First-principles data

We ran PBE+D3(BJ)+SOC on InLaSr₂ in Fm-3m (remark: doubtful: it includes the strain energy of another functional's geometry) and found that its formation energy referenced to the Fm-3m phases of Sr₃In and La₃In is 189.2 meV/atom.